DFT results

Oxygen on the phosphorus site (next to 3 Al and 1 In) in InAl₃P₂As₂ (space group #8) (on 1 of 8 sublattice sites) was studied in LDA (remark: doubtful: it includes the strain energy of another functional's geometry), where its substitutional energy equals -1.9 eV.
Niobium on the molybdenum site in Ba₂CoMoO₆ (space group #225) (on 1 of 4 sublattice sites) was studied in r²SCAN (remark: doubtful: the reference from which the result counts may be unsound), where its substitutional energy equals -2.3 eV.
Zinc on the vanadium site in zircon-type LuVO₄ (space group #141) (on 1 of 6 sublattice sites) was studied in r²SCAN, where its substitutional energy equals 10.8 eV.
Within HSE, tellurium on the sulfur site (site 1 of 3) in Cd₅Zn₃S₃Se₅ (space group #156) (on 1 of 9 sublattice sites) (remark: doubtful: it includes the strain energy of another functional's geometry) is found to have a substitutional energy of 0.3 eV.
Within GGA-PBEsol, Zr substituting for Ta in TaWN (space group P4/nmm) (1 in 8) is found to have a substitutional energy of -1.2 eV.
Within optPBE-vdW, palladium on the rhodium site in Ir₄Rh (space group #12) (on 1 of 6 sublattice sites) (remark: doubtful: it includes the strain energy of another functional's geometry) is found to have a substitutional energy of 0.5 eV.
Within PET-OMat-S (machine-learned potential), Gd substituting for La (site 2 of 3) in La5NS4 (space group C2/m) (1 in 15) is found to have a substitutional energy of 0.1 eV.
As substituting for Ge in Sr4GeTeI2 (space group P2/m) (1 in 4) was studied in rev-vdW-DF2 (remark: doubtful: it includes the strain energy of another functional's geometry), where its substitutional energy equals -1.4 eV.
Within GGA-PBEsol, lead on the indium site in beta-W-type Nb₃In (on 1 of 8 sublattice sites) is found to have a substitutional energy of 0.3 eV.
Within r²SCAN, magnesium on the molybdenum site in MoB (space group #15) (on 1 of 14 sublattice sites) is found to have a substitutional energy of 1.0 eV.
Within GGA-PBEsol, rhodium on the iron site in InFeF₃ (space group #221) (on 1 of 7 sublattice sites) (remark: doubtful) is found to have a substitutional energy of 1.7 eV.
Within MACE-MPA-0 (machine-learned potential), Cd substituting for Ga (8-fold site) in Co5Ga3 (space group Cmmm) (1 in 12) is found to have a substitutional energy of 1.8 eV.
Lead on the cobalt site in C15 TiCo₂ (on 1 of 16 sublattice sites) was studied in PET-OMat-S (machine-learned potential), where its substitutional energy equals 2.1 eV.
Ni substituting for Cu (site 1 of 4) in Mg3YCu8 (space group Cm) (1 in 24) was studied in r²SCAN, where its substitutional energy equals -0.2 eV.
Cd substituting for As (6-fold site) in α-As2Te3 (space group C2/m) (1 in 12) was studied in MACE-MPA-0+D3(BJ) (machine-learned potential) (remark: doubtful: it relaxed to a cell whose proportions differ from the given one's by over 8%), where its substitutional energy equals -0.3 eV.
Within MACE-MPA-0 (machine-learned potential), lanthanum on the scandium site (next to 10 Cu and 8 Ni) in Sc₂Ni₅Cu₅ (space group #47) (on 1 of 4 sublattice sites) is found to have a substitutional energy of -0.2 eV.